Computed values

* NaAlGe (space group P4/nmm, tetragonal): PW91 computed bandgap 0.00 eV
* In2GaAl2P5 (space group R3m, rhombohedral), +1.2% uniaxial strain along [1-100]: WC computed bandgap 1.06 eV
* W2Co2CuAl3 (space group Pmmm, orthorhombic), at 4 GPa: PBE computed bandgap 0.00 eV
* KAuSeO6 (space group P312, trigonal), at 12 GPa: HSE06@PBE computed bandgap 3.19 eV
* cubic perovskite BaTiO3: WC computed bandgap 1.87 eV; vs experimental value: band gap 3.41 eV (thermal gap from high-temperature equilibrium conductivity (above 600 C), conductivity minimum vs PO2)
* SnGe2O6 (space group C2), +1.2% biaxial strain in the (001) plane: HSE06@PBE computed bandgap 4.45 eV
* ZrMoN2 (space group P-6m2, hexagonal), +1.5% biaxial strain in the (0001) plane: LDA computed bandgap 0.00 eV
* In2NAs (space group R3m), -3% biaxial strain in the (0001) plane: r2SCAN computed bandgap 0.00 eV
* Sn2GeAs4 (space group P2_1/m, monoclinic): PBE computed bandgap 0.00 eV
* beta-Sn3N4 (space group P6_3/m, hexagonal), -0.75% uniaxial strain along [0001]: PBE computed bandgap 0.00 eV; vs experimental value: unstrained Sn3N4 (γ, spinel, Fd-3m): band gap 1.6 eV (direct, approximate)
* NbWTe4 (space group Pmn21): PBE computed bandgap 0.00 eV
* Ge3Si (space group P-6m2, hexagonal), -2% uniaxial strain along [0001]: r²SCAN+rVV10 computed bandgap 0.40 eV